| crystal | case | method | remark | result |
|---|---|---|---|---|
| Ru(CO)(ads) on CO-precovered Ru(0001) with a CO areal density of 9.8 × 10^14 cm⁻² | slab cell with a surface area of 1.02 nm² | r2SCAN+rVV10//rev-vdW-DF2 | the same calculation in rev-vdW-DF2 missed its lab check on clean surfaces; an adsorbed state may be short-lived | ΔE_form (ref. Ru(s), CH4(g), H2O(g), H2(g)) 3.39 eV; ΔΔE_ads vs. clean surface (positive = weaker binding) 0.95 eV |
| O_i in a-InGaZnO4 (quench rate 3 K/ps) | mean over 3 sites with 1 In + 2 Ga around the defect's anion, Fermi level at the conduction band minimum, against ½O2 | HSE | a learned potential made the glass; not checked against measurements, and a related check on crystals missed | charged-state formation energy (q = -2) -1.09 eV |
| SiH3 adsorbed on Cl-precovered Mo(110) with 8.9 Cl atoms per nm² | slab cell with a surface area of 1.12 nm² | RPBE//rev-vdW-DF2 | the same calculation in rev-vdW-DF2 missed its lab check on clean surfaces; the layer rearranges into a higher form than its reference, and a lower one may exist | formation energy ΔEf with respect to gaseous SiH4 and H2 1.18 eV; ΔΔE_ads vs. clean surface (positive = weaker binding) 2.78 eV |
| cyclo[CCH2CH2CH(O)CHCH2CH2CH](ads) on Rh(211) | - | optB88-vdW//rev-vdW-DF2 | the same calculation in rev-vdW-DF2 missed its lab check | formation energy (gas-phase references: H2O, CH4, H2) 6.59 eV |
| PFO/Ir(111) adsorption system | - | r2SCAN+rVV10//rev-vdW-DF2 | the same calculation in rev-vdW-DF2 missed its lab check | E_form using H2O, PH3, HF and H2 gases as references -2.97 eV |
| CH3CCHCCH2 adsorbed on IrAl(110) exposing both Al and Ir atoms | - | rev-vdW-DF2 | this method missed its lab check | formation energy ΔEf with respect to gaseous CH4 and H2 4.75 eV |
| oxygen vacancy near the a-SiO2/a-InGaZnO4 interface (model 2) | at a depth of 0.5 Å in amorphous SiO2 from interface 2, with 1 Si and 2 Zn nearest neighbors, EF = E_VBM of a-InGaZnO4, relative to molecular O2 | HISS | one site in one model; not checked against measurements | ΔHf (q = +1) 2.32 eV |